Q: What does LDA+U give for MgCrSi₄O₁₀ [P4/ncc]?
A: The magnetic moment is 0.2 μB/atom.

Task: estimate the PBEsol+SOC result for Pt₅CuAl₄ [P4/mmm] (on the lattice of Ni5CuAl4).
Answer: density of states within about 0.2 eV of the Fermi energy 0.346 states/eV per atom

Task: estimate the sX-LDA result for CsKTeSe [P3m1].
Answer: mean atomic volume 41 Å^3/atom

Q: What does EAM (force field) give for W2Mo [Cmcm] (+1.6% biaxial strain in the (001) plane)?
A: The mean atomic volume is 16 Å^3/atom.